## orthorhombic NiTeO4 (Pnc2, orthorhombic), start: HSE06
spin-polarised G0W0 from HSE06 results
margin from the conduction edge up to the lowest empty d level by G0W0 from HSE06: 3.17 eV